Simulation summary

[r2SCAN] BaRu3Ge6 in Cmcm: shortest Ru–Ge bond length = 2.38 angstrom, shortest Ba–Ge bond length = 3.37 angstrom
[r2SCAN] Zr20Ge13 in P2/m: shortest Zr–Ge bond length = 2.61 angstrom, dNN(Zr–Zr) = 2.84 angstrom
[r2SCAN] Sr6PdAu3 in P21/m: shortest Pd–Au bond length = 2.92 angstrom, dNN(Au–Au) = 2.95 angstrom, shortest Sr–Au bond length = 3.12 angstrom, shortest Sr–Pd bond length = 3.17 angstrom
[r2SCAN] Mo5Al22 in Fdd2: shortest Mo–Al bond length = 2.62 angstrom, dNN(Al–Al) = 2.63 angstrom
[r²SCAN+rVV10] K2La6OsI12 in P21/c: shortest La–Os bond length = 2.78 angstrom, shortest La–I bond length = 3.19 angstrom, shortest K–I bond length = 3.49 angstrom
[r2SCAN] Nb3PdCu in I4mm: shortest Pd–Cu bond length = 2.69 angstrom, shortest Nb–Cu bond length = 2.73 angstrom, shortest Nb–Pd bond length = 2.77 angstrom, dNN(Nb–Nb) = 2.80 angstrom
[r2SCAN] TlAcF4 in I41/amd: shortest Ac–F bond length = 2.53 angstrom, shortest Tl–F bond length = 2.82 angstrom
[r2SCAN] La4In2O in I4/mmm: shortest La–O bond length = 2.46 angstrom, shortest La–In bond length = 3.27 angstrom
[r2SCAN] Ti6AlBi2 in P-62m: shortest Ti–Al bond length = 2.55 angstrom, shortest Ti–Bi bond length = 2.84 angstrom
[r2SCAN] YRhSb in Pnma: shortest Rh–Sb bond length = 2.64 angstrom, shortest Y–Rh bond length = 3.08 angstrom
[r2SCAN] VCr2 in Cmcm: dNN(Cr–Cr) = 2.53 angstrom, shortest V–Cr bond length = 2.54 angstrom
[r2SCAN] Ra2PdO4 in I4/mmm: shortest Pd–O bond length = 2.03 angstrom, shortest Ra–O bond length = 2.83 angstrom
[r²SCAN+rVV10] C16H16CuO4 in P-1: shortest H–C bond length = 1.08 angstrom, shortest C–O bond length = 1.27 angstrom, dNN(C–C) = 1.39 angstrom, shortest Cu–O bond length = 1.89 angstrom
[r2SCAN] YRhGaAl4 in P4/mmm: shortest Rh–Al bond length = 2.51 angstrom, shortest Ga–Al bond length = 3.00 angstrom, shortest Y–Al bond length = 3.00 angstrom
[r2SCAN] Pd2AuSb in P4/mmm: shortest Pd–Sb bond length = 2.84 angstrom, shortest Pd–Au bond length = 2.86 angstrom
[r2SCAN] Ca8PtZn2 in C2/m: shortest Ca–Pt bond length = 2.98 angstrom, shortest Ca–Zn bond length = 3.08 angstrom
[r2SCAN] Ag2ZnGaS4 in I-4: shortest Ga–S bond length = 2.28 angstrom, shortest Zn–S bond length = 2.32 angstrom, shortest Ag–S bond length = 2.51 angstrom
[r²SCAN+U] La2CoScO6 in Fm-3m: shortest Co–O bond length = 1.88 angstrom, shortest Sc–O bond length = 2.02 angstrom, shortest La–O bond length = 2.76 angstrom
[r2SCAN] Sr2PdPt4Ge3 in P-4m2: shortest Pt–Ge bond length = 2.43 angstrom, shortest Pd–Pt bond length = 2.63 angstrom, shortest Sr–Pt bond length = 3.25 angstrom
[r²SCAN+U] NiGeAsO6 in P-31c: shortest As–O bond length = 1.83 angstrom, shortest Ge–O bond length = 1.88 angstrom, shortest Ni–O bond length = 2.06 angstrom
[r2SCAN] Y4CSe in C2/c: shortest Y–C bond length = 2.46 angstrom, shortest Y–Se bond length = 2.79 angstrom
[r2SCAN] LaAgZn2 in Pnma: dNN(Zn–Zn) = 2.62 angstrom, shortest Ag–Zn bond length = 2.70 angstrom, shortest La–Zn bond length = 3.09 angstrom
[r2SCAN] Ba2AuGa3Ge4 in P-4m2: shortest Ga–Ge bond length = 2.58 angstrom, shortest Au–Ge bond length = 2.69 angstrom, shortest Ba–Au bond length = 3.47 angstrom
[r²SCAN+U] CsInNpF6 in P312: shortest Np–F bond length = 2.18 angstrom, shortest In–F bond length = 2.73 angstrom, shortest Cs–F bond length = 3.03 angstrom
[r2SCAN] CaNiRhAs2 in I-4m2: shortest Ni–As bond length = 2.41 angstrom, shortest Rh–As bond length = 2.41 angstrom, shortest Ca–As bond length = 3.20 angstrom
[r2SCAN] PdAsO4 in Cm: shortest As–O bond length = 1.73 angstrom, shortest Pd–O bond length = 1.95 angstrom
[r²SCAN+rVV10] AgPbCl3 in Cm: shortest Ag–Cl bond length = 2.71 angstrom, shortest Pb–Cl bond length = 2.80 angstrom
[r²SCAN+rVV10] Ag6BiBr12 in R-3: shortest Ag–Br bond length = 2.65 angstrom, shortest Bi–Br bond length = 2.85 angstrom
[r2SCAN] BaMg10Al2 in Fmmm: shortest Mg–Al bond length = 2.92 angstrom, dNN(Mg–Mg) = 2.92 angstrom, shortest Ba–Mg bond length = 3.65 angstrom
[r²SCAN+rVV10] C2H5N4O3PZn in P21/c: shortest N–H bond length = 1.01 angstrom, shortest C–N bond length = 1.17 angstrom, shortest P–H bond length = 1.40 angstrom, shortest P–O bond length = 1.53 angstrom, shortest Zn–N bond length = 1.92 angstrom
[r²SCAN+rVV10] CsPuSnI6 in P312: shortest Pu–I bond length = 3.10 angstrom, shortest Sn–I bond length = 3.17 angstrom, shortest Cs–I bond length = 3.76 angstrom
[r2SCAN] LiNpF4 in C2/c: shortest Li–F bond length = 1.89 angstrom, shortest Np–F bond length = 2.38 angstrom